tetragonal thorium nitride bromide (space group P4/nmm, tetragonal), electrons as charge carriers
functional: r2SCAN + SOC
thermoelectric power at 300 K and a carrier density of 1e+18 cm⁻³: -451 μV K⁻¹
thermoelectric power at 300 K and a carrier density of 1e+19 cm⁻³: -257 μV K⁻¹
thermoelectric power at 300 K and a carrier density of 1e+20 cm⁻³: -96 μV K⁻¹
thermoelectric power at 300 K and a carrier density of 1e+21 cm⁻³: -21 μV K⁻¹

triclinic NaClO$_{4}$·2H$_{2}$O (space group P-1, triclinic), electrons as charge carriers
functional: r2SCAN + SOC
thermoelectric power at 300 K and a carrier density of 1e+18 cm⁻³: -424 μV K⁻¹
thermoelectric power at 300 K and a carrier density of 1e+19 cm⁻³: -232 μV K⁻¹
thermoelectric power at 300 K and a carrier density of 1e+20 cm⁻³: -79 μV K⁻¹

Ga4SbAs3 (space group P-43m), electrons
functional: r2SCAN + SOC
remark: The undoped crystal's own electrons and holes change the coefficient by 10 μV/K or more up to 10¹⁸ per cm³ at 900 K, and the second set's often at heavier doping and lower temperature too. Those values hang on the gap, and on giving electrons and holes the same relaxation time. r2SCAN usually makes a gap too narrow. HSE06 gives these bands a gap of 0.69 eV
thermoelectric power at 300 K and a carrier density of 1e+18 cm⁻³: -122 μV K⁻¹
thermoelectric power at 300 K and a carrier density of 1e+19 cm⁻³: -45 μV K⁻¹

tetragonal InPd$_{2}$Zr$_{2}$Sb (space group I-42d, tetragonal), p-type transport
functional: r2SCAN + SOC
remark: The undoped crystal's own electrons and holes change the coefficient by 10 μV/K or more up to 10¹⁹ per cm³ at 600 K and up to 10²⁰ at 900 K, and the second set's often at heavier doping and lower temperature too. Those values, of which some even have their sign reversed, hang on the gap, and on giving electrons and holes the same relaxation time. HSE06 gives these bands a gap of 0.63 eV
thermoelectric power at 300 K and a carrier density of 1e+18 cm⁻³: 607 μV K⁻¹
thermoelectric power at 300 K and a carrier density of 1e+19 cm⁻³: 409 μV K⁻¹
thermoelectric power at 300 K and a carrier density of 1e+20 cm⁻³: 221 μV K⁻¹
thermoelectric power at 300 K and a carrier density of 1e+21 cm⁻³: 87 μV K⁻¹

Sr2MgWO6 (space group I4/m), holes
functional: HSE06 + SOC
thermoelectric power at 300 K and a carrier density of 1e+18 cm⁻³: 737 μV K⁻¹
thermoelectric power at 300 K and a carrier density of 1e+19 cm⁻³: 538 μV K⁻¹
thermoelectric power at 300 K and a carrier density of 1e+20 cm⁻³: 340 μV K⁻¹
thermoelectric power at 300 K and a carrier density of 1e+21 cm⁻³: 149 μV K⁻¹

monoclinic Y$_{3}$LaS$_{6}$ (space group P2$_{1}$/m, monoclinic), electrons as charge carriers
functional: r2SCAN + SOC
thermoelectric power at 300 K and a carrier density of 1e+18 cm⁻³: -468 μV K⁻¹
thermoelectric power at 300 K and a carrier density of 1e+19 cm⁻³: -273 μV K⁻¹
thermoelectric power at 300 K and a carrier density of 1e+20 cm⁻³: -105 μV K⁻¹
thermoelectric power at 300 K and a carrier density of 1e+21 cm⁻³: -20 μV K⁻¹

tetragonal ScBa$_{2}$O$_{3}$F (space group I4mm, tetragonal), p-type transport
functional: HSE06 + SOC
thermoelectric power at 300 K and a carrier density of 1e+18 cm⁻³: 646 μV K⁻¹
thermoelectric power at 300 K and a carrier density of 1e+19 cm⁻³: 448 μV K⁻¹
thermoelectric power at 300 K and a carrier density of 1e+20 cm⁻³: 250 μV K⁻¹
thermoelectric power at 300 K and a carrier density of 1e+21 cm⁻³: 80 μV K⁻¹

tetragonal CuAg$_{3}$S$_{2}$ (space group I4$_{1}$/a, tetragonal), p-type transport
functional: HSE06 + SOC
thermoelectric power at 300 K and a carrier density of 1e+18 cm⁻³: 712 μV K⁻¹
thermoelectric power at 300 K and a carrier density of 1e+19 cm⁻³: 514 μV K⁻¹
thermoelectric power at 300 K and a carrier density of 1e+20 cm⁻³: 315 μV K⁻¹
thermoelectric power at 300 K and a carrier density of 1e+21 cm⁻³: 118 μV K⁻¹

orthorhombic InMg$_{2}$SbN$_{4}$ (space group Pmn2$_{1}$, orthorhombic), p-type transport
functional: r2SCAN + SOC
thermoelectric power at 300 K and a carrier density of 1e+18 cm⁻³: 586 μV K⁻¹
thermoelectric power at 300 K and a carrier density of 1e+19 cm⁻³: 391 μV K⁻¹
thermoelectric power at 300 K and a carrier density of 1e+20 cm⁻³: 219 μV K⁻¹
thermoelectric power at 300 K and a carrier density of 1e+21 cm⁻³: 111 μV K⁻¹

monoclinic BiN$_{2}$F$_{3}$ (space group P2$_{1}$/m, monoclinic), p-type transport
functional: HSE06 + SOC
thermoelectric power at 300 K and a carrier density of 1e+18 cm⁻³: 716 μV K⁻¹
thermoelectric power at 300 K and a carrier density of 1e+19 cm⁻³: 517 μV K⁻¹
thermoelectric power at 300 K and a carrier density of 1e+20 cm⁻³: 319 μV K⁻¹
thermoelectric power at 300 K and a carrier density of 1e+21 cm⁻³: 118 μV K⁻¹

aluminate sodalite Al$_{6}$Cd$_{4}$O$_{12}$Te, p-type transport
functional: r2SCAN + SOC
remark: The holes are so heavy that they may hop rather than move in bands, which the calculation assumes
thermoelectric power at 300 K and a carrier density of 1e+18 cm⁻³: 788 μV K⁻¹
thermoelectric power at 300 K and a carrier density of 1e+19 cm⁻³: 590 μV K⁻¹
thermoelectric power at 300 K and a carrier density of 1e+20 cm⁻³: 391 μV K⁻¹
thermoelectric power at 300 K and a carrier density of 1e+21 cm⁻³: 190 μV K⁻¹

Zn2SiS4 (space group I-42m), electrons
functional: HSE06 + SOC
thermoelectric power at 300 K and a carrier density of 1e+18 cm⁻³: -367 μV K⁻¹
thermoelectric power at 300 K and a carrier density of 1e+19 cm⁻³: -179 μV K⁻¹
thermoelectric power at 300 K and a carrier density of 1e+20 cm⁻³: -52 μV K⁻¹
thermoelectric power at 300 K and a carrier density of 1e+21 cm⁻³: -46 μV K⁻¹